According to transition-state theory on RPBE with r²SCAN+rVV10's prefactor, an individual Fe atom on the (100) surface of Pt (remark: the same calculation in r2SCAN+rVV10 missed its lab check on barriers; the prefactor is assumed, and may be tenfold off) has a per-path rate constant for adatom exchange with a surface atom at 25 °C of 22000 s⁻¹, a per-path rate constant for adatom exchange with a surface atom at 100 °C of 1e+06 s⁻¹, a per-path rate constant for adatom exchange with a surface atom at 250 °C of 8.1e+07 s⁻¹ and a per-path rate constant for adatom exchange with a surface atom at 400 °C of 9.2e+08 s⁻¹. According to RPBE on rescaled r²SCAN geometries, a substrate-free layer, 1.9 nm thick, parallel to the (0001) plane of hexagonal VSi₂ [P6₂22] (9-atomic-layer-thick film) has a N(E_F) of 0.621 states/(eV atom). According to r²SCAN molecular dynamics, the recoil ejection of SiO from the surface of Si₃N₄(101̄0) (β), bare then modified, 2 N ⟶ 3 O at 6.0 nm⁻² (SiO with its shared ligands kicked outward normal to the surface, its Si bonded to 3 surface O atoms and its O atoms making 1 bonds to surface Si, Si 2.42 Å under the uppermost atom, 1.32 nm², 0 K, one run at 29.02 eV recoil) has a spin magnetic moment within the atom-centered spheres of the SiO at 4.86 fs into the trajectory of 0.00 μB, a spin magnetic moment within the atom-centered spheres of the SiO at 9.9 fs into the trajectory of 0.00 μB, a spin magnetic moment within the atom-centered spheres of the SiO at 14.97 fs into the trajectory of 0.08 μB, a spin magnetic moment within the atom-centered spheres of the SiO at 21.01 fs into the trajectory of 0.15 μB, a spin magnetic moment within the atom-centered spheres of the SiO at 28.79 fs into the trajectory of 0.27 μB and a spin magnetic moment within the atom-centered spheres of the SiO at 37.04 fs into the trajectory of 0.38 μB. At the HSE06-D3(BJ)//r²SCAN+rVV10 level, the reaction O-H* + Y(EtCp)3 → O-Y(EtCp)2* + EtCpH (first ligand exchange) on hydroxylated bixbyite Y2O3(111), with 3.1 bridging OH per nm² (1.94 nm² cell) (remark: not checked against measurements) shows an E_rxn (separated products vs. separated reactants) of -0.74 eV, an overall reaction energy at the best site found, separated reactants to separated products of -1.30 eV, an E(adsorbed products) − E(separated reactants), before desorption of -1.90 eV and an energy needed to release the adsorbed product into the gas phase of 1.17 eV. At the r²SCAN level, niobium-doped In₂O₃ (Ia-3) containing 4.8×10²⁰ cm⁻³ of substitutional Nb_In (1.56% of that sublattice) (neutral impurity under periodic boundary conditions, site surrounded by 6 O, site-symmetry group 2, cell held at the undoped r2SCAN lattice, without spin-orbit coupling) (remark: not checked against measurements) shows a root-mean-square matrix element for electron scattering by dopants, multiplied by the cell volume, at wavevector transfer 0.54 Å⁻¹ and 0.99 eV from the band edge of 66 eV Å³. According to r²SCAN, the V_N–As_N pair in wurtzite GaN (total spin moment of 0 μB in the +1 charge state and 1 μB in the 0 charge state, with a metastable structure in the +1 charge state) has a ΔQ (+1/0) of 3.06 amu^½ Å and a maximum atomic displacement between charge states +1 and 0 of 0.20 Å. At the r²SCAN level, the 10 non-hydroxyl O atoms (those within 4 Å of the defect) at interstitial H (charge -1; as a hydroxyl; nearest metals Ga at 2.4 Å, Ga at 2.5 Å, Zn at 2.8 Å, Ga at 2.9 Å and Ga at 3.0 Å) in amorphous Ga-Zn-O with Ga:Zn = 5:1 (remark: not checked against measurements; a learned potential made the glass; metals trap two of the electrons; includes a lasting rearrangement of the glass; without the cell's charged background, about 0.2 eV higher per unit of positive charge) shows an average initial-state O 1s core-level binding energy shift relative to the same atoms in the defect-free structure of -0.15 eV. At the rev-vdW-DF2 level, the reaction Rh(Me-amd)(CO)2* → Rh(CO)2* + Me-amd* on Rh(111) precovered with 10.2 Si per nm² (1.57 nm² cell, Me-amd: N,N'-dimethylacetamidinate) (remark: this method missed its lab check on clean surfaces' barriers; the surface itself rearranges) shows an activation energy (E_a) relative to the adsorbed reactant state of 0.09 eV and an energy of the activated complex relative to the reactant in the gas phase of -3.37 eV. According to HSE06 on r²SCAN geometries, a Ga atom (bonded to 5 O; 2.40 Å from the defect) at interstitial H (charge -1; as a hydroxyl; nearest metals Ga at 2.4 Å, In at 2.5 Å, In at 2.7 Å, In at 2.9 Å and In at 3.0 Å) in amorphous In-Ga-O with In:Ga = 2:1 (remark: such values missed their lab check; a learned potential made the glass; the structure isn't a minimum in HSE06; it may ionize in a larger cell; metals trap two of the electrons, and in HSE06 such forms are almost never as stable as charge +1) has a ⁷¹Ga quadrupole coupling C_Q (eQV_zz/h) of 13.3 MHz. At the r²SCAN+rVV10 level, an MFM capacitor of tetragonal (P4mm) PbTiO₃ (001) with its Ru-terminated RuAl(001) top and bottom electrodes shorted (TiO₂-terminated bottom, PbO-terminated top, 16 cation monolayers, CsCl-prototype RuAl electrodes strained to match the film, abrupt single-domain supercell, polarization pointing toward the bottom electrode) (remark: not checked against measurements; the electrode is strained by up to 8.0%; carriers spilled into the film in r2SCAN+rVV10, so barriers and fields reflect a pinned band edge, not the interface) shows a polarisation along the film normal at mid-thickness as a proportion of its bulk value of 91 %. At the RPBE//r²SCAN+rVV10 level, the reaction H2O(g) → O(surface) + H2(g) on diamond(100)-(2×1), with one H on each dimer atom, after adsorbing 15.8 O per nm² (surface area of 1.01 nm² per cell) (remark: r2SCAN+rVV10 missed its lab check on metals) shows a cumulative average reaction energy up to this coverage, starting from zero of 1.17 eV. At the B3LYP-D4/C-PCM level, the attack by the O atom of aqueous NH₂OH on Ta₂O₅ (modeled by the TaO(OH)₂-OTaO(OH)₂ cluster) with rupture of the Ta–O bond (3 additional explicit waters, etchant concentration 1 mol/L, via initial coordination of the entering group to the metal) (remark: this method missed its lab check; the metal has fewer neighbors than in many solids, so may react far more easily than its film; the metal may hold too few waters; ωB97M-V's barriers on metals are below measured ones; forms with a further bridge, which can be much lower, were left out) shows a Gibbs free energy increase at 25 °C between the two points that define the ωB97M-V barrier of 58.1 kJ mol⁻¹.